Task: estimate the harmonic transition-state theory on rev-vdW-DF2 result for the reaction IrH(CO)4* → Ir(CO)4* + H* on Ir(111) precovered with 5.8 NH per nm² (1.03 nm² cell) (remark: this method missed its lab check on clean surfaces' barriers; the layer rearranges into a higher form than its reference, and a lower one may exist; an adsorbed state may be short-lived; may be too fast, as any rise to the separated fragments isn't counted).
Answer: log10 of the forward rate constant in s⁻¹ (200 °C) 12.4, log10 of the forward rate constant in s⁻¹ (300 °C) 12.6 and log10 of the forward rate constant in s⁻¹ (400 °C) 12.7

Q: What does r²SCAN+rVV10 give for Al/H co-substituted polar orthorhombic HfO2, Al at 6.25% of the cation sublattice and H at 3.12% of the anion sublattice (stress-free, one quasi-random Hf30Al2O62H2 cell, uniform polarization reversal with the polar and spacer layers swapping roles) (remark: not checked against measurements)?
A: The energy of the reversed state relative to the start, with the dopants left in place is 37.9 meV per formula unit and the spontaneous polarization (half the charge switched along c) is 47.7 μC/cm².

Q: What does rev-vdW-DF2 give for the sublimation 1/3 Ni3(hfac)6(s) → NiC10F12H2O4(g) (molecular crystal, space group P21/c, 4 formula units per primitive cell, an ordered model of a disordered crystal) (remark: this method missed its lab check on differences between like compounds; this functional's sublimation energies depend on the pseudopotentials)?
A: The static sublimation energy (no vibrations) is 59.4 kJ/mol and the sublimation enthalpy at 298 K (estimated as the static energy minus 2RT) is 54.4 kJ/mol.

Q: What does rev-vdW-DF2 give for an adatom of Ni on free-standing monolayer antimonene (buckled honeycomb)?
A: The most stable charge with Fermi level in mid gap is 0.00 e.